Simulation summary

[vdW-DF-cx] ordered Mg0.25Cd0.75B2 in P6/mmm, hexagonal (remark: doubtful: it includes the strain energy of another functional's geometry): ΔH_mix relative to MgB2 (P6/mmm) and CdB2 (P6/mmm) = 9.860 meV per atom
[vdW-DF-cx] ordered Mg0.5Cd0.5B2 in Pmmm, orthorhombic (remark: doubtful: it includes the strain energy of another functional's geometry): ΔH_mix relative to MgB2 (P6/mmm) and CdB2 (P6/mmm) = 9.888 meV per atom